Computed values

compound; case; functional; remark; height above the mid-plane of the sheet [Å]
one Zr atom on free-standing monolayer 1H-WS2 with one S vacancy in the upper face; where it lands from below; r2SCAN+rVV10; this method missed its lab check; -3.16